DFT results

crystal & system & functional & remark & result \\
\hline
phosphosilicate glass with one P to eight Si (modelled as Si32P4O74) & reaction P=O + HF → P(F)-OH of one molecule with one P=O bond, at one 1.45 Å bond picked for a low product, with the attacked P bonded to 4 O, and the double bond's O to 1 P, in the product & r2SCAN+rVV10 & the glass is a bond-switching model & net atomic charge on the attacked P (Bader) 3.81 e; partial charge on the double bond's oxygen from Bader analysis -1.37 e; AIM charge on the fluorine atom from the reactant molecule -0.82 e; AIM charge on the hydrogen atom being transferred 0.64 e \\
borophosphosilicate glass (Si$_{28}$B$_{6}$P$_{4}$O$_{75}$, B:P:Si = 3:2:14) & reaction P=O + H2O → P(OH)-OH of one molecule with one P=O bond, at one 1.45 Å bond picked as typical, with the attacked P bonded to O at 1.45, O at 1.56, O at 1.57 and O at 1.61 Å, and the double bond's O to 1 P, at the transition state & r2SCAN+rVV10 & the glass is a bond-switching model & net atomic charge on the attacked P (Bader) 3.70 e; partial charge on the double bond's oxygen from Bader analysis -1.41 e; AIM charge on the oxygen atom from the reactant molecule -1.27 e; AIM charge on the hydrogen atom being transferred 0.64 e \\